| Formula | Space group | Theory | Result |
|---|---|---|---|
| Rb₂PaF₆ | P4₂/mnm | DFT-r2SCAN | mean atomic volume 23.9 A^3/atom |
| epidote (Ca₂FeAl₂Si₃O₁₂(OH)) | - | DFT-HSE06 | largest unsigned sphere-projected magnetic moment among iron sites 3.98 μ_B; largest unsigned sphere-projected magnetic moment among oxygen sites 0.11 μ_B |
| FeVF₆ | R3̄ | r2SCAN+U shifted to the HSE06 gap | theoretical E_onset − E_g 0.18 eV; direct absorption edge (α = 10 μm⁻¹) 2.76 eV; direct absorption coefficient at 589 nm 0.00 per μm; ideal solar cell efficiency for a 0.5 μm thick absorber with direct absorption only 7.5 % |
| C14 YOs₂ | P6₃/mmc | DFT-r2SCAN | shortest Os–Os bond length 2.57 angstrom; nearest-neighbour Y–Os distance 3.10 angstrom |
| Rb₅AgPoO₂ | P4/mmm | r2SCAN+rVV10 shifted to the HSE06 gap | theoretical E_onset − E_g 0.61 eV; direct absorption edge (α = 10 μm⁻¹) 3.41 eV; direct absorption coefficient at 589 nm 0.00 per μm; ideal solar cell efficiency for a 0.5 μm thick absorber with direct absorption only 6.0 % |
| La₂O | P4/mmm | DFT-r2SCAN | ρλ along the worst axis 9.70 ×10⁻¹⁶ Ω m² |
| PdF₅ | C2/c | r2SCAN+rVV10 | nearest-neighbour Pd–F distance 1.85 angstrom |
| NaLa₂GaS₅ | Cmc2₁ | DFT-r2SCAN | ΔE(VB1–VB2) 0.20 eV |
| LaMgPd₄Sn₂ | R3̄m | DFT-r2SCAN | real dielectric function ε_1(633 nm) -5.7; imaginary part of the relative permittivity at 633 nm 7.3 |
| Sr₂PdZn₂P₃ | P6₃/mmc | DFT-r2SCAN | bulk modulus 75 GPa |
| Mg₃Ni₂₀B₆ | Fm3̄m | DFT-r2SCAN | rigidity modulus 96.1 GPa; Young modulus 251 GPa; Poisson coefficient 0.31; density 7.60 g/cm³; incompressibility K 215 GPa; universal anisotropy index A^U 0.01 |
| Ca₆Sb₂PS | P2₁/c | r2SCAN+rVV10 | Ca 3d PDOS at E_F (states/eV/Ca atom) 0.24; Sb 5s PDOS at E_F (states/eV/Sb atom) 0.009; Sb 5p PDOS at E_F (states/eV/Sb atom) 0.059; P 3p PDOS at E_F (states/eV/P atom) 0.024; S 3p PDOS at E_F (states/eV/S atom) 0.012 |